Calculated properties

Within RPBE, Ti substituting for Si at the (114)[1-10] symmetric tilt grain boundary in C11b WSi2 (one solute atom per 0.82 nm²) (remark: not checked against measurements) is found to have a segregation energy at the most stable site, relative to a substitutional site in bulk WSi2 (negative = favorable segregation) of -1.37 eV.

Si-site P at the commensurate tetragonal WSi2(110)/TiN(111) heterointerface, Ti-terminated on the TiN side (1 solute per 0.71 nm², 4:9 surface unit cell match, twist angle 0.2°, TiN strain 1.2% and 0.4%) was studied in RPBE (remark: not checked against measurements; an idealized interface, with no sites tried inside the TiN), where its segregation energy at the most stable site, relative to a substitutional site in bulk WSi2 (negative = favorable segregation) equals -0.76 eV.